Calculated properties

DFT-r2SCAN run on RuPt2AgAu4 (R-3m, no. 166) finished: formation energy = 0.2 eV per atom
DFT-r2SCAN run on BaPd4O8 (R-3m, no. 166) finished: formation energy = -0.8 eV per atom